DFT results

BLYP run on tetragonal LiBSe₂ in I4̄2d, pressure: 1.5 GPa finished: calculated minimum direct band gap = 2.391 eV
r²SCAN run on hexagonal AlInO₃ in P6₃/mmc finished: calculated minimum direct band gap = 2.292 eV
M06 run on cubic YPdAs in F4̄3m finished: calculated minimum direct band gap = 1.586 eV
HSE06 run on PbPtS3Se in C2/m, on the lattice of SnPtS3Se finished: calculated minimum direct band gap = 0.606 eV
HSE06 run on orthorhombic Ba₂Sb₂O₇ in Imma, keeping the Sr₂Sb₂O₇ lattice finished: calculated minimum direct band gap = 3.845 eV
WC run on rhombohedral KClF₂ in R3̄m finished: calculated minimum direct band gap = 3.383 eV
HSE06 run on monoclinic zirconium ditelluride in P2₁/m finished: calculated minimum direct band gap = 1.009 eV
HSE06 run on cubic BaGaH₅ in F4̄3m finished: calculated minimum direct band gap = 3.721 eV